First-principles data

the reaction Rh(CH2CHCHCH2)(Cp)* → Rh(Cp)* + CH2CHCHCH2* on Rh(111) precovered with 5.7 NH per nm², 1.57 nm² cell; RPBE//rev-vdW-DF2 (remark: an adsorbate's ring lies on the surface, and has nearly left its metal; an adsorbed state may be short-lived; the barrier may be too high, as the path starts above the reactants' lowest state; the saddle has no imaginary mode on a rigid slab; DFT didn't follow the whole path; the reactant is unbound in this method, so this means little); activation energy (E_a) relative to the adsorbed reactant state 0.90 eV